Computed values

According to r2SCAN, the (001) surface of calcium nickel nitride (CaNiN) (#131) (spin-restricted) has a work function of 2.05 eV.

At the r2SCAN level, Sc₆O₅N (103) (#47) shows a work function of 2.34 eV.

According to PBEsol, IrMo₆Si (110) (#200) has a work function of 4.32 eV.

According to r2SCAN, AlNiSi (201) (#64) (spin-restricted) has a work function of 4.88 eV.

According to PBEsol, the (0001) surface of SrNi2As (R-3m) (no spin) has a work function of 2.47 eV.

At the r2SCAN level, ζ-V₄C₃ (101̄7) shows a work function of 4.36 eV.

According to r2SCAN+D4, the (061) surface of zirconium tritelluride (ZrTe₃) (#63) has a work function of 5.04 eV.

At the r2SCAN level, SrBa₄O₄ (100) (#87) shows a work function of 2.51 eV.

According to LDA, the (001) surface of BaPt2B2 (I4/mmm) has a work function of 1.95 eV.

At the r2SCAN level, PdRh₂Si (100) (#62) shows a work function of 4.22 eV.

According to r2SCAN+rVV10, the (100) surface of Po2Te3 (C2/m) has a work function of 4.80 eV.

At the r2SCAN level, the (101) surface of BaCu4Al4 (I4/mmm) shows a work function of 4.17 eV.

At the r2SCAN level, SnPbPd₆ (111) (#123) shows a work function of 4.46 eV.

According to r2SCAN, Nb₃C (100) (#59) has a work function of 4.36 eV.

According to r2SCAN, Al₄Ti (101) (#87) has a work function of 4.42 eV.

According to r2SCAN, Zn₂Ca (0001) (#194) has a work function of 2.30 eV.